Calculated properties

r2SCAN+rVV10 run on In2SeS in P3m1, As substituting for Se (site 2 of 3), 1 in 9 finished: total spin moment m_s of the cell = 1 μB, highest spin moment of any atom = 0.292 μB
HSE12s run on W2V2S7Se in Cm, neutral V vacancy (site 1 of 2), 24-atom cell (remark: doubtful: the cell, or its vacuum, may be too small for this result) finished: total spin moment m_s of the cell = 1.02 μB, highest spin moment of any atom = 1.324 μB
DFT (PBEsol) run on triclinic SiO2 in P1, N-on-O substitution (site 7 of 8), substitution level 1/16 finished: total spin moment m_s of the cell = 1 μB, highest spin moment of any atom = 0.283 μB
MS2 run on tetragonal Y2WO6 in P4_2/mnm, Sr-on-Y substitution, substitution level 1/8 (remark: doubtful: the k-mesh, or the interpolation on it, may be too coarse) finished: total spin moment m_s of the cell = 0.930 μB, highest spin moment of any atom = 0.072 μB
DFT (PBEsol) run on sillimanite (Al2SiO5), Te-on-Al substitution (4-fold site), substitution level 1/16 (remark: doubtful: the cell isn't fully relaxed) finished: total spin moment m_s of the cell = 1 μB, highest spin moment of any atom = 0.164 μB
DD-RSH-CAM run on monoclinic Cd5HgS6 in P2, Bi-on-S substitution (next to 4 Cd), substitution level 1/12 (remark: doubtful) finished: total spin moment m_s of the cell = 1 μB, highest spin moment of any atom = 0.349 μB
r2SCAN+rVV10 run on orthorhombic BSF in Amm2, Cl-on-S substitution, substitution level 1/8 (remark: doubtful: the moment doesn't fit the electron count, so bands are partly filled on this k-mesh) finished: total spin moment m_s of the cell = 0.661 μB, highest spin moment of any atom = 0.051 μB
DFT (LDA) run on orthorhombic BaIn2S2Se2 in Cccm, As-on-S substitution, substitution level 1/8 finished: total spin moment m_s of the cell = 1.001 μB, highest spin moment of any atom = 0.316 μB
r2SCAN+rVV10 run on Pb8SSe7 in Pmmm, neutral Pb vacancy (site 4 of 4), 32-atom cell (remark: doubtful: the moment doesn't fit the electron count, so bands are partly filled on this k-mesh) finished: total spin moment m_s of the cell = 0.638 μB, highest spin moment of any atom = 0.055 μB
DFT (LDA) run on orthorhombic InGaNAs in Pmc2_1, Si-on-N substitution, substitution level 1/8 (remark: doubtful: the moment doesn't fit the electron count, so bands are partly filled on this k-mesh) finished: total spin moment m_s of the cell = 0.551 μB, highest spin moment of any atom = 0.147 μB
DFT (r2SCAN) run on CaMg5P4 in P-3m1, neutral P vacancy (next to 7 Mg), 40-atom cell (remark: doubtful) finished: total spin moment m_s of the cell = 1 μB
DFT (LDA) run on monoclinic ordered Rb0.5K0.5SbS2 in C2, Sn-on-Sb substitution (site 2 of 2), substitution level 1/8 finished: total spin moment m_s of the cell = 1 μB, highest spin moment of any atom = 0.316 μB
DFT (LDA) run on rhombohedral GeSb2Te4 in R3m, vanadium-on-Sb substitution (site 2 of 2), substitution level 1/8 (remark: doubtful) finished: total spin moment m_s of the cell = 2.067 μB
WC run on rhombohedral La2PbTiO6 in R3, P-on-O substitution (site 1 of 2), substitution level 1/24 finished: total spin moment m_s of the cell = 1 μB, highest spin moment of any atom = 0.445 μB
DFT (PBEsol) run on tetragonal K3Ni2F7 in I4/mmm, Sr-on-K substitution (9-fold site), substitution level 1/6 (remark: not the ground state) finished: total spin moment m_s of the cell = 7 μB, highest spin moment of any atom = 1.558 μB
r2SCAN+rVV10 run on rhombohedral ordered Ga0.375Al0.625As0.5Sb0.5 in R3m, Si-on-Sb substitution (site 4 of 4), substitution level 1/12 (remark: doubtful) finished: total spin moment m_s of the cell = 0.250 μB, highest spin moment of any atom = 0.041 μB